compound, space group, method, result
Mn5CrO8, C2/m, r²SCAN+U, mean phonon frequency ⟨ω⟩ for Mn atoms 247 1/cm; mean phonon frequency ⟨ω⟩ for Cr atoms 308 1/cm; mean phonon frequency ⟨ω⟩ for O atoms 439 1/cm
SrAl2As2, R-3m, r²SCAN+rVV10, mean phonon frequency ⟨ω⟩ for Sr atoms 119 1/cm; mean phonon frequency ⟨ω⟩ for Al atoms 266 1/cm; mean phonon frequency ⟨ω⟩ for As atoms 159 1/cm
ordered In0.75Al0.25N, Cm, r2SCAN meta-GGA, mean phonon frequency ⟨ω⟩ for In atoms 164 1/cm; mean phonon frequency ⟨ω⟩ for Al atoms 376 1/cm; mean phonon frequency ⟨ω⟩ for N atoms 533 1/cm
Sr2HfSnO6, P21/c, r2SCAN meta-GGA, mean phonon frequency ⟨ω⟩ for Sr atoms 131 1/cm; mean phonon frequency ⟨ω⟩ for Hf atoms 170 1/cm; mean phonon frequency ⟨ω⟩ for Sn atoms 226 1/cm; mean phonon frequency ⟨ω⟩ for O atoms 404 1/cm
Ga2SeS2, Cc, r2SCAN meta-GGA, mean phonon frequency ⟨ω⟩ for Ga atoms 178 1/cm; mean phonon frequency ⟨ω⟩ for Se atoms 158 1/cm; mean phonon frequency ⟨ω⟩ for S atoms 253 1/cm
Li2CdGeO4, Pmn21, r2SCAN meta-GGA, mean phonon frequency ⟨ω⟩ for Li atoms 428 1/cm; mean phonon frequency ⟨ω⟩ for Cd atoms 122 1/cm; mean phonon frequency ⟨ω⟩ for Ge atoms 294 1/cm; mean phonon frequency ⟨ω⟩ for O atoms 452 1/cm
LAO, Imma, r2SCAN meta-GGA, mean phonon frequency ⟨ω⟩ for La atoms 137 1/cm; mean phonon frequency ⟨ω⟩ for Al atoms 430 1/cm; mean phonon frequency ⟨ω⟩ for O atoms 434 1/cm
Ca3Al3N5, P-1, r2SCAN meta-GGA, mean phonon frequency ⟨ω⟩ for Ca atoms 210 1/cm; mean phonon frequency ⟨ω⟩ for Al atoms 440 1/cm; mean phonon frequency ⟨ω⟩ for N atoms 508 1/cm
C2H4O2N2, P2_1/c, r²SCAN+rVV10, mean phonon frequency ⟨ω⟩ for C atoms 914 1/cm; mean phonon frequency ⟨ω⟩ for H atoms 1674 1/cm; mean phonon frequency ⟨ω⟩ for O atoms 458 1/cm; mean phonon frequency ⟨ω⟩ for N atoms 752 1/cm
AuGaSe2, P4_2/m, r²SCAN+rVV10, mean phonon frequency ⟨ω⟩ for Au atoms 74 1/cm; mean phonon frequency ⟨ω⟩ for Ga atoms 169 1/cm; mean phonon frequency ⟨ω⟩ for Se atoms 158 1/cm
Cu2(AsO4)Cl, P2_1/m, r2SCAN meta-GGA, mean phonon frequency ⟨ω⟩ for Cu atoms 180 1/cm; mean phonon frequency ⟨ω⟩ for As atoms 323 1/cm; mean phonon frequency ⟨ω⟩ for O atoms 457 1/cm; mean phonon frequency ⟨ω⟩ for Cl atoms 185 1/cm
CuGeON, Pmc2_1, r2SCAN meta-GGA, mean phonon frequency ⟨ω⟩ for Cu atoms 169 1/cm; mean phonon frequency ⟨ω⟩ for Ge atoms 287 1/cm; mean phonon frequency ⟨ω⟩ for O atoms 470 1/cm; mean phonon frequency ⟨ω⟩ for N atoms 636 1/cm
AgSn4(PO4)6, P-1, r2SCAN meta-GGA, ⟨ωph⟩ 488 1/cm; Debye temp. (from avg. phonon frequency) 936 K; widest gap in the phonon density of states 244 1/cm; ZPVE 90.8 meV/atom; cV(298 K) 0.496 J/g·K
KCdAs, P4/nmm, r²SCAN+rVV10, mean phonon frequency ⟨ω⟩ for K atoms 116 1/cm; mean phonon frequency ⟨ω⟩ for Cd atoms 93 1/cm; mean phonon frequency ⟨ω⟩ for As atoms 130 1/cm
Fe5B3, I4/mcm, r2SCAN meta-GGA, mean phonon frequency ⟨ω⟩ for Fe atoms 247 1/cm; mean phonon frequency ⟨ω⟩ for B atoms 522 1/cm
BaCaMg2Ge2, P-3m1, r2SCAN meta-GGA, ⟨ωph⟩ 151 1/cm; Debye temp. (from avg. phonon frequency) 289 K; widest gap in the phonon density of states 43 1/cm; ZPVE 28.0 meV/atom; cV(298 K) 0.382 J/g·K
monoclinic silicon pyrophosphate, -, r2SCAN meta-GGA, mean phonon frequency ⟨ω⟩ for Si atoms 503 1/cm; mean phonon frequency ⟨ω⟩ for P atoms 674 1/cm; mean phonon frequency ⟨ω⟩ for O atoms 578 1/cm
LaAgOS, P4/nmm, r2SCAN meta-GGA, mean phonon frequency ⟨ω⟩ for Ag atoms 76 1/cm; mean phonon frequency ⟨ω⟩ for La atoms 133 1/cm; mean phonon frequency ⟨ω⟩ for O atoms 373 1/cm; mean phonon frequency ⟨ω⟩ for S atoms 192 1/cm
NiTa2Te2O10, P-1, r²SCAN+U, mean phonon frequency ⟨ω⟩ for Ni atoms 198 1/cm; mean phonon frequency ⟨ω⟩ for Ta atoms 181 1/cm; mean phonon frequency ⟨ω⟩ for Te atoms 182 1/cm; mean phonon frequency ⟨ω⟩ for O atoms 451 1/cm
Mg3SeS2, Immm, r2SCAN meta-GGA, mean phonon frequency ⟨ω⟩ for Mg atoms 214 1/cm; mean phonon frequency ⟨ω⟩ for Se atoms 144 1/cm; mean phonon frequency ⟨ω⟩ for S atoms 222 1/cm
YAgGe, F-43m, r2SCAN meta-GGA, ⟨ωph⟩ 134 1/cm; Debye temp. (from avg. phonon frequency) 257 K; widest gap in the phonon density of states 11 1/cm; ZPVE 24.9 meV/atom; cV(298 K) 0.267 J/g·K
NaMnF4, P21/c, r²SCAN+U, mean phonon frequency ⟨ω⟩ for Na atoms 197 1/cm; mean phonon frequency ⟨ω⟩ for Mn atoms 301 1/cm; mean phonon frequency ⟨ω⟩ for F atoms 290 1/cm
BaPb2(CO3)2F2, R-3m, r²SCAN+rVV10, mean phonon frequency ⟨ω⟩ for Ba atoms 85 1/cm; mean phonon frequency ⟨ω⟩ for Pb atoms 83 1/cm; mean phonon frequency ⟨ω⟩ for C atoms 996 1/cm; mean phonon frequency ⟨ω⟩ for O atoms 487 1/cm; mean phonon frequency ⟨ω⟩ for F atoms 213 1/cm
RbLiZn2O3, P4_2/mnm, r2SCAN meta-GGA, mean phonon frequency ⟨ω⟩ for Rb atoms 96 1/cm; mean phonon frequency ⟨ω⟩ for Li atoms 484 1/cm; mean phonon frequency ⟨ω⟩ for Zn atoms 184 1/cm; mean phonon frequency ⟨ω⟩ for O atoms 391 1/cm
TiV3O9, Cc, r²SCAN+U, mean phonon frequency ⟨ω⟩ for Ti atoms 260 1/cm; mean phonon frequency ⟨ω⟩ for V atoms 394 1/cm; mean phonon frequency ⟨ω⟩ for O atoms 402 1/cm
HfFeRuGe, F-43m, r2SCAN meta-GGA, mean phonon frequency ⟨ω⟩ for Hf atoms 152 1/cm; mean phonon frequency ⟨ω⟩ for Fe atoms 222 1/cm; mean phonon frequency ⟨ω⟩ for Ru atoms 199 1/cm; mean phonon frequency ⟨ω⟩ for Ge atoms 180 1/cm
ordered Mg0.5Zn0.5Se, P3m1, r²SCAN+rVV10, mean phonon frequency ⟨ω⟩ for Mg atoms 263 1/cm; mean phonon frequency ⟨ω⟩ for Zn atoms 139 1/cm; mean phonon frequency ⟨ω⟩ for Se atoms 147 1/cm
FeB4O7, P2_1/m, r²SCAN+U, mean phonon frequency ⟨ω⟩ for Fe atoms 204 1/cm; mean phonon frequency ⟨ω⟩ for B atoms 835 1/cm; mean phonon frequency ⟨ω⟩ for O atoms 609 1/cm
KNaNbOF5, Pna2_1, r2SCAN meta-GGA, mean phonon frequency ⟨ω⟩ for K atoms 124 1/cm; mean phonon frequency ⟨ω⟩ for Na atoms 207 1/cm; mean phonon frequency ⟨ω⟩ for Nb atoms 264 1/cm; mean phonon frequency ⟨ω⟩ for O atoms 420 1/cm; mean phonon frequency ⟨ω⟩ for F atoms 282 1/cm
2H delafossite cuprous aluminate, -, r2SCAN meta-GGA, mean phonon frequency ⟨ω⟩ for Cu atoms 174 1/cm; mean phonon frequency ⟨ω⟩ for Al atoms 432 1/cm; mean phonon frequency ⟨ω⟩ for O atoms 537 1/cm
Ba3Ho2Cu2PtO10, C2/m, r2SCAN meta-GGA, mean phonon frequency ⟨ω⟩ for Ba atoms 105 1/cm; mean phonon frequency ⟨ω⟩ for Ho atoms 141 1/cm; mean phonon frequency ⟨ω⟩ for Cu atoms 212 1/cm; mean phonon frequency ⟨ω⟩ for Pt atoms 199 1/cm; mean phonon frequency ⟨ω⟩ for O atoms 393 1/cm
Sr2Cu2ZnO2S2, I4/mmm, r2SCAN meta-GGA, mean phonon frequency ⟨ω⟩ for Sr atoms 135 1/cm; mean phonon frequency ⟨ω⟩ for Cu atoms 84 1/cm; mean phonon frequency ⟨ω⟩ for Zn atoms 184 1/cm; mean phonon frequency ⟨ω⟩ for O atoms 360 1/cm; mean phonon frequency ⟨ω⟩ for S atoms 217 1/cm